Computed values

Crystal  Space group  Theory  Volume [Å^3/atom]
tetragonal InBiV2O8  I-4m2  PET-MAD-S 1.6 (machine-learned potential)  13.2